DFT results

rhombohedral Zn4HgSTe4 [R3m]; HSE06; mass per unit volume: 5.886 g/cm³; average nearest-neighbor distance: 2.591 Å; cell parameter a: 4.308 Å; unit-cell edge length c: 52.90 Å; ⟨d_NN⟩ (Zn site, 4-fold coordination): 2.613 Å